First-principles data

| Crystal | Case | Theory | Density of states within about 0.2 eV of the Fermi energy [states/eV per atom] | Surface energy referenced to the bulk and molecular H₂ [J/m2] |
|---|---|---|---|---|
| diamond cubic Sn | (111) facet, hydrogen-terminated film, 11.3 Å thick | PBE | 0.028 | 0.393 |